DFT results

Within DD-r2SCANH, NaY2AgSe4 in P2/m is found to have a calculated widest gap in the density of states around EF of 2.909 eV and a calculated gap between the highest occupied and lowest unoccupied levels of 2.909 eV.
Within MACE-MPA-0 (machine-learned potential), the (11-20) surface of CaLa2ZrO6 in R-3 (6.0 Å film) is found to have a surface formation energy of 0.70 J/m^2.
Ti6PtNiSi8 in Pm was studied in LDA, where its density of electronic states g(E) within roughly 0.4 eV on either side of the Fermi level equals 0.605 states/eV per atom.
MnFe5PdNi3 in P4mm was studied in r²SCAN, where its lattice constant a equals 2.602 Å and its cell parameter along the c axis equals 17.91 Å.
Within rVV10, 1T-vanadium diselenide is found to have a lattice constant a of 3.416 Å and a cell parameter along the c axis of 6.178 Å. In experiments on it, a = 3.352, c = 6.104 Å (octahedral, metal-rich sample).
Within r²SCAN, the neutral vanadium vacancy (Vac_V) (next to 14 V) in V3Al in Cmmm (36-atom supercell) is found to have a density of electronic states g(E) within roughly 0.4 eV on either side of the Fermi level of 1.106 states/eV per atom.
The (100) surface of Sr2FeMoO6 in I4/m (11.0 Å film) was studied in GGA-PBEsol, where its net magnetization equals 0.40 μB/atom.
Sc3SiC in Pm-3m was studied in r²SCAN, where its density of electronic states g(E) within roughly 0.4 eV on either side of the Fermi level equals 0.423 states/eV per atom.
A neutral Cu-on-Si antisite (CuSi) in LuCu2Si2 in I4/mmm (25-atom supercell) was studied in r²SCAN, where its density of electronic states g(E) within roughly 0.4 eV on either side of the Fermi level equals 0.270 states/eV per atom.
Ag3InGa3(0001) surface in P6_3/mmc (11.9 Å thin film) was studied in r²SCAN, where its electron work function equals 4.36 eV.
NbNiSi(100) surface in P4/nmm (5.3 Å thin film) was studied in r²SCAN, where its electron work function equals 4.37 eV.
Within HSE03, cubic Laves phase NbCr2 is found to have a density of electronic states g(E) within roughly 0.4 eV on either side of the Fermi level of 0.763 states/eV per atom.
Within EV93, a B dopant on a Si site (BSi) in Zn3Si3WO12 in R3 (substituted fraction x = 1/6) is found to have a total spin moment ms of the cell of 1.001 μ_B and a highest spin magnetic moment among all atomic sites of 0.517 μ_B.
Within r²SCAN, a (100)-cut slab of ordered W0.5Mo0.5 (thickness ≈ 8 Å) is found to have an electron work function of 4.02 eV.
Within OFR2, a Cd dopant on an Al site (CdAl) (site 1 of 6) in RuCu3Al6 in P3m1 (substituted fraction x = 1/18) (remark: doubtful: it includes the strain energy of another functional's geometry) is found to have a ΔE_sub of 0.84 eV.
Ti8Ru6CuAg in Fmm2 was studied in PET-OMat-S (machine-learned potential), where its K0 equals 179 GPa.